First-principles data

## O vacancy next to 2 substitutional N on 2 neighboring O sites, near the interface of amorphous HfO₂ on amorphous In₂O₃, in the amorphous HfO₂, 5.4 Å away from interface 1
HISS results
remark: one site in one model; one charge is only metastable; a nearby site is lower; a lower state of another sort isn't counted; the defect moves or rebonds away from this site; includes a wider rearrangement of the stack; an unsure charge correction; the same calculation in HSE06 missed its lab check
transition level above valence band of amorphous In2O3 (+4/+3): 3.17 eV